Compound  Symmetry  System  Method  Remark  Result
free-standing La2O3 (0001) thin film of 4 cation layers (hexagonal, P-3m1)  -  indices based on a 3.9 × 3.9 × 6.1 Å unit cell, -2% in-plane biaxial strain, no adsorbates  one-shot HSE06 on r²SCAN+rVV10 orbitals and geometries  not checked against measurements; the k-mesh can miss a band edge  ionisation energy (mean of both faces) 6.77 eV; electron affinity (mean of both faces) 0.96 eV; calculated band gap (counting any surface states) 5.80 eV
wurtzite ZnO  P63mc  Pd on Zn's site, charge -1, spin 1/2, about Cs symmetry  HSE06 hybrid DFT  -  net spin on all the O atoms 0.20 electrons; net spin on all the Pd atoms 0.77 electrons; net spin on all the Zn atoms 0.03 electrons
zinc-blende GaP  F-43m  Ir on Ga's site, net spin 0 μB at charge 0 and 1 μB at charge -1, in a metastable form at charge -1  HISS  the spin is unsure; such values missed their lab check  emission width at 0 K (electron capture at charge 0) 0.15 eV; emission width at 0 K (hole capture at charge -1) 0.16 eV
Ge(100)-(2×1):Br with one Br per dimer atom  -  etch step (*Ge)2GeBr2 + HCl(g) → (*Ge)GeBr2Cl + *GeH (HCl breaking the Ge-Ge back bond; once the site has reacted with 1 Br2), 1.28 nm² surface cell  RPBE//r²SCAN+rVV10  r2SCAN+rVV10 missed its lab check on barriers; includes the strain of a crowded layer; one ligand starts as a bridge to another atom; other bonds change too  activation barrier (from an intermediate) 2.62 eV; transition-state energy (relative to the separated reactants) 1.14 eV; reverse barrier 0.64 eV; overall barrier (largest rise from any state to a later one) 2.62 eV